Compound  Space group  System  Functional  Remark  Result
the gas-phase dissociative ionization e⁻ + Te(SiMe3) → Te + SiMe3⁺ + 2 e⁻  -  -  ωB97M-V//ωB97X-D3(BJ)  not checked against measurements  thermochemical onset at 0 K 9.02 eV
an extra Mg atom in phosphosilicate glass with one P to eight Si  -  charge 0, mean over cells  r2SCAN+rVV10 on r2SCAN geometries  not checked against measurements; the glass is a bond-switching model; a lower path may be missing  migration barrier over 10 Å from the lowest-energy site 2.93 eV
a free-standing (101) film of 8 cation layers cut from polar orthorhombic (Pca21) HfO2  -  polar axis c, with 1 × (Cl⁻ added on the positive face and H⁺ added on the negative face) per 36 Å² cell  r2SCAN+rVV10  not checked against measurements; sensitive to the arrangement of H; the k-mesh can miss a band edge  IP of the P+ surface 7.34 eV; ionisation energy at the polarisation's negative face 5.95 eV; P+ surface electron affinity 3.02 eV; E_vac − E_CBM at the negative polar face 1.64 eV; theoretical VBM–CBM gap (counting any surface states) 4.32 eV
amorphous 1:3:2 indium-gallium-zinc oxide  -  O atom (neighbours Ga at 1.88 Å (which has 3 O), Ga at 1.88 Å (4 O), Zn at 1.96 Å (4 O); 2.75 Å from the defect) at an O vacancy (charge +1; the missing O was bonded to 3 In and 1 Ga; nearest metals Ga at 1.8 Å, In at 2.4 Å, In at 2.5 Å, In at 2.6 Å and Zn at 3.0 Å)  r2SCAN  a learned potential made the glass; this form is never the stable one in HSE06  s-like net spin within the atom's PAW radius 0.008 electrons; spin-up minus spin-down p occupancy of the atom's PAW sphere 0.045 electrons
diamond cubic elemental silicon  -  Mn(Si)  HSE06  this method missed its lab check  maximum stable charge state, q_max 1 e; lowest stable charge state -1 e
Y-doped polar orthorhombic Hf₀.₅Zr₀.₅O₂ (Pca2₁) with Y on 6.25% of cation sites and charge-compensating vacancies on 1.56% of O sites  -  lattice-matched to the polar phase's (001) plane under +3% biaxial strain, own minimum-energy orientation, cation disorder from a single Hf₁₅Zr₁₅Y₂O₆₃ SQS  HSE06 on r2SCAN+rVV10 geometries  not checked against measurements  energy difference from the polar Pca2_1 film, E − E_film(Pca2_1) -23.8 meV per formula unit
Si₀.₅Ge₀.₅(100)-(2×1):H surface (one H on each dimer atom) with 13.1 O per nm² then adsorbed  -  surface unit cell of 1.23 nm²  r2SCAN+rVV10  a rebuilt layer, which a real surface needn't reach; one random arrangement of the alloy; this method missed its lab check on level shifts  VBM of the upper half of the slab vs. vacuum -5.17 eV; lowest unoccupied state in the upper half of the slab, referenced to the vacuum level -3.76 eV
4-formula-unit SrTiO₃ perovskite supercell with 1 Zr substituted for Ti  -  pseudomorphic (111) layer, equibiaxial strain 0%, crystal symmetry P1  r2SCAN+rVV10  not checked against measurements; for one orientation of the dopants  VBM O fraction 0.98; proportion of the conduction band edge derived from titanium states 0.92; proportion of the conduction band edge derived from oxygen states 0.05
rutile GeO2  P42/mnm  N on O's site, in its lowest form at each charge  HSE06  not checked against measurements  relaxation volume at charge -1, Fermi level at the top of the valence band 3.0 Å^3; relaxation volume in charge state -1 with the Fermi level at the conduction band minimum -5.5 Å^3; change in formation energy per unit tensile biaxial strain in the (001) plane for charge state -1 with the Fermi level at the valence band maximum -58 meV/%; ∂E_form/∂ε for [100] uniaxial loading with free lateral relaxation, tensile strain positive, charge -1, Fermi energy at the VBM -16 meV/%
gas-phase reaction SiEt(OMe)3 → SiEt(OMe)2 + OMe  -  -  a collision-limit estimate on CCSD(T)//PBE0-D3(BJ)  not checked against measurements  upper-limit estimate of log10(k∞ / s⁻¹) at T = 200 °C -37.5; upper-limit estimate of log10(k∞ / s⁻¹) at T = 300 °C -27.6; upper-limit estimate of log10(k∞ / s⁻¹) at T = 400 °C -20.6
Al(CH3CH(CH2)CH3)3 adsorbed on Al-terminated θ-CuAl2(001)  -  -  RPBE//rev-vdW-DF2  the same calculation in rev-vdW-DF2 missed its lab check; some starts fell apart, so it may be short-lived  adsorption energy E_ads (negative = bound) 0.31 eV; formation energy, ΔE_form, using solid Al, CH₄ gas and H₂ gas as references 9.96 eV
hydrogen interstitial close to the amorphous Al₂O₃/amorphous InGa₃Zn₂O₈ interface  -  0.6 Å from interface 1 in a-InGa₃Zn₂O₈, bonded to 1 O for q = +1 and to 1 Zn for q = -1  r2SCAN  one site in one model; a metastable level in HSE06; the glass itself may hold the carrier; the same calculation in HSE06 missed its lab check  0/-1 trap level above the valence band edge of amorphous InGa₃Zn₂O₈ 0.84 eV
Si-site N complexed with H in the vicinity of the Si(001)–SiO₂ interface  -  2.8 Å from interface 1 on the Si side  r2SCAN  one site in one model; this method missed its lab check  Si–H bond length in charge state 0 1.483 Å; harmonic Si-H stretching-mode wavenumber (q = 0) 2225 cm⁻¹; anharmonic silicon-hydrogen stretching wavenumber, charge 0 2152 cm⁻¹; harmonic ν(Si-D) at q = 0 1601 cm⁻¹; anharmonic Si–D stretching-mode wavenumber (q = 0) 1563 cm⁻¹
tetragonal (P42/nmc) HfO2 with Er on 6.25% of the cation sites and compensating vacancies on 1.56% of the O sites  -  clamped to the polar phase's (111) plane at -2% biaxial strain, in its own lowest orientation, one quasi-random Hf30Er2O63 cell  r2SCAN+rVV10  the tetragonal cell is distorted, and is tetragonal only on average  mean Bader charge on Er atoms 2.23 e; mean Bader charge on Hf atoms 2.73 e; mean Bader charge on O atoms -1.37 e
clean Ir(111)  -  surface Ir atom (bonded to H and 9 Ir, and to Si of the adsorbate; 0.2 Å above the adsorbate-free surface's top heavy atom) beside reacted SiH2I2 (split into SiH (on Ir), H (on Ir) and 2 × I (on Ir)), 0.98 nm⁻² coverage  r2SCAN ΔSCF on r2SCAN+rVV10 geometries  its lab check passed, but had no case like this; other products may be lower  Fermi-referenced Ir 4f7/2 XPS binding energy calibrated to a single measured peak 60.76 eV; Ir 4f7/2 chemical shift referenced to the substrate's own Ir 4f7/2 line -0.05 eV; Ir 4f7/2 core-level shift excluding final-state screening, relative to the same line of the substrate -0.30 eV; relaxation contribution to the Ir 4f7/2 chemical shift with respect to the substrate peak 0.25 eV
Sc₂Ir₅SiB₂  P4/mbm  relaxed using the r2SCAN functional  LAK  -  average Fermi velocity 4.92 ×10⁵ m/s
wurtzite ZnO with 16.7% Mg on the cation sublattice  -  (0001)-oriented film at -1% biaxial strain, single Zn₄₀Mg₈O₄₈ special quasirandom structure  r2SCAN+rVV10  -  mass density 5.335 g/cm^3; ω_eff,⊥ of the polar phonons (⊥ c) 429 cm⁻¹; effective polar phonon frequency along c 410 cm⁻¹
amorphous InGaZnO₄ with an OH coverage of 6.9 nm⁻²  -  etch step HF(g) → F (on 1 Ga) + H (on 1 O) (HF splitting its H-F bond, starting over Ga and O), surface unit cell of 1.16 nm²  HSE06-D3(BJ)//r2SCAN+rVV10  not checked against measurements; one patch of a glass that a learned potential made; other bonds change too; the surface is metastable, as it has a lower form  net energy change ΔE from infinitely separated reactants to the lowest-energy product structure found for the same dissociation (whether or not bonded as in the equation) -1.52 eV
gaseous C7H7 (SMILES C1=CC2C=C[C]1C2)  -  -  ωB97M-V//ωB97X-D3(BJ)  not checked against measurements  AIE 7.17 eV
the gas-phase ion-pair formation e⁻ + CF3CF=CHF → CF3CFCH⁺ (rearranged) + F⁻ + e⁻  -  parent molecule: (Z)-1,2,3,3,3-pentafluoropropene  B2GP-PLYP-D3(BJ)//ωB97X-D3(BJ)  not checked against measurements  thermochemical onset at 0 K 9.58 eV
gaseous triphenylbismuth (BiPh3)  -  Bi atom (bonded to 3 C), free gas-phase molecule  r2SCAN ΔSCF on r2SCAN+rVV10 geometries  its lab check passed, but lacked some of these elements; its calibration, in a metal, may not carry over  vacuum-referenced Bi 4f7/2 core-level binding energy calibrated against one experimental peak 163.16 eV
O vacancy in the vicinity of the a-In₃GaZn₂O₈/a-Al₂O₃ interface  -  4.2 Å inside amorphous In₃GaZn₂O₈ from interface 2, site with 3 bonds to In, EF set at EV of amorphous In₃GaZn₂O₈, exchange with O₂ molecules  HSE06  one site in one model; the defect moves or rebonds away from this site; not converged with the cell's size; a lower structure may be missing; not checked against measurements  E_f (q = +2) -2.16 eV
the gas-phase reaction H2O + cyclo[OSiH2OSiH2OSiH2OSiH2] → HOSiH2OSiH2OSiH2OSiH2OH  -  second reactant: a molecular model of a siloxane ring of four Si; surface modeled: silica  ωB97X-D3(BJ)  -  H–O distance in the product (broken bond) 2.02 Å; H–O Mayer bond order in the product (broken bond) 0.03; length of the new hydrogen–oxygen bond in the reaction product 0.97 Å; MBO(H–O) for the new bond in the product 0.92; length of the new silicon–oxygen bond in the reaction product 1.66 Å; MBO(Si–O) for the new bond in the product 1.12
amorphous 5:1:3 indium-gallium-zinc oxide  -  O atom (bonded to 2 In and 2 Zn; 3.12 Å from the defect) at interstitial H (charge +1; as a hydroxyl; nearest metals In at 2.5 Å, In at 2.7 Å, Zn at 2.8 Å, In at 2.9 Å and In at 3.0 Å)  r2SCAN  not checked against measurements; a learned potential made the glass; without the cell's charged background, about 0.2 eV higher per unit of positive charge; with the core hole its sign may differ  initial-state O 1s core-level binding energy shift relative to the O average in the defect-free film 0.40 eV; change in the atom's initial-state O 1s binding energy on introducing the defect 0.15 eV
reaction Nb(CH3O)5(g) + 8 SiH2I2(g) → NbSi2(s) + 5 SiI3OCH3(g) + SiH3I(g) + 13/2 H2(g)  -  -  optB88-vdW//rev-vdW-DF2  this method missed its lab check, putting depositions too far uphill  reaction energy (electronic) -2.83 eV; free energy of reaction, ΔGr, at 200 °C and a partial pressure of 1 bar for each gas -4.28 eV; free energy of reaction, ΔGr, at 300 °C and a partial pressure of 1 bar for each gas -4.56 eV; free energy of reaction, ΔGr, at 400 °C and a partial pressure of 1 bar for each gas -4.84 eV
clean W(110)  -  reaction BuCCH → C6H9* + H* (by C-H scission; BuCCH = 1-hexyne), 1.13 nm² supercell, gas pressure 10 Pa  transition-state theory on rev-vdW-DF2//r2SCAN+rVV10  this method missed its lab check on sticking probabilities; assumes that the H is carried off  log10 of the net rate per site in s⁻¹ at 150 °C, ignoring competing reactions 1.6; log10 of the net rate per site in s⁻¹ at 250 °C, ignoring competing reactions 3.8; log10 of the net rate per site in s⁻¹ at 350 °C, ignoring competing reactions 4.3; log10 of the net rate per site in s⁻¹ at 450 °C, ignoring competing reactions 4.3
RhF adsorbed on Al/Rh-terminated RhAl(110)  -  -  rev-vdW-DF2  -  closest Rh(ads)–Al(surf) contact 2.34 Å; minimum Rh(ads)-Rh(surf) bond distance 2.70 Å; Rh–F bond length in the adsorbate 1.89 Å
bare W(110) versus amorphous Si3N4 with 4.3 NH2 and 4.3 NH per nm²  -  initial uptake of (diisopropylamino)silane with no inhibitor, precursor at 10 Pa  transition-state theory on optB88-vdW//r2SCAN+rVV10 (no better than guessing on published processes)  r2SCAN+rVV10 missed its lab check on sticking probabilities; first steps on ideal surfaces, not a film's selectivity; one patch of a glass that a learned potential made; the slab has a lower form; this approach missed its lab check on selectivity; uptake on Si3N4 may be too low; uptake on W(110) may be too high  orders of magnitude by which uptake on W(110) is faster than on Si₃N₄ at 150 °C 11.4; orders of magnitude by which uptake on W(110) is faster than on Si₃N₄ at 250 °C 10.4; orders of magnitude by which uptake on W(110) is faster than on Si₃N₄ at 350 °C 9.8
amorphous 1:2:1 indium-gallium-zinc oxide  -  O atom (bonded to 1 In, 1 Ga and 1 Zn; 3.73 Å from the defect) at interstitial H (charge +1; as a hydroxyl; nearest metals Ga at 2.4 Å, Ga at 2.4 Å, Zn at 2.4 Å, Ga at 2.7 Å and Zn at 2.8 Å)  r2SCAN  such values missed their lab check; a learned potential made the glass  ¹⁷O NMR quadrupolar coupling parameter C_Q 5.61 MHz; ηQ 0.39
dissociation of adsorbed CH₃NH₂ into adsorbed CH₃NH and H on Cu(111)  -  -  rev-vdW-DF2  this method missed its lab check  intrinsic activation energy of the surface step, from the adsorbed reactant 1.59 eV; apparent activation energy relative to the gas-phase reactant 0.76 eV
amorphous TiO₂ with 4.1 OH/nm²  -  reaction C2H5O* → C2H4 + O* + H* at a full inhibitor layer of ethanol (bound by EtOH + OH* → C2H5O* + H2O; 4.1 per nm²), 1.46 nm² surface unit cell  transition-state theory on r2SCAN+rVV10  this method missed its lab check on layers' densities and losses; one patch of a glass that a learned potential made; the loss may only thin the layer  log10 of the net rate per site in s⁻¹ at 150 °C, ignoring competing reactions -5.1; log10 of the net rate per site in s⁻¹ at 250 °C, ignoring competing reactions -1.8; log10 of the net rate per site in s⁻¹ at 350 °C, ignoring competing reactions 0.5; log10 of the net rate per site in s⁻¹ at 450 °C, ignoring competing reactions 2.1
the reaction WCl5* + Si* → WCl4* + SiCl* on Si-terminated tetragonal WSi2(112)  -  -  harmonic transition-state theory on RPBE//rev-vdW-DF2  a lower path, on which other bonds change too, may exist; a reactant or product has no intact minimum  log10 k_fwd (s⁻¹ per site, unit coverages) at 200 °C 2.1; log10 k_fwd (s⁻¹ per site, unit coverages) at 300 °C 3.9; log10 k_fwd (s⁻¹ per site, unit coverages) at 400 °C 5.2